According to r²SCAN+D3(BJ), ordered SiTe1.5S0.5 [Cm] has a mean distance from S to its 2 nearest neighbours of 2.155 Å and a mean distance from Te to its 2 nearest neighbours of 2.514 Å.
According to HSE06, Al2S3 [Cc] has a mean distance from S to its 2 nearest neighbours of 2.254 Å.
At the HSE06 level, Be2Li3NaTeS3 [Cm] shows a mean distance from S to its 2 nearest neighbours of 2.106 Å and a mean distance from Te to its 2 nearest neighbours of 2.536 Å.
At the r²SCAN level, Au4Rb4SeS3 [Imm2] (remark: doubtful: two programs disagree under PBEsol) shows a mean distance from S to its 2 nearest neighbours of 2.320 Å.
At the r²SCAN level, CdBeGeSO3 [P1] shows a mean distance from S to its 2 nearest neighbours of 2.278 Å.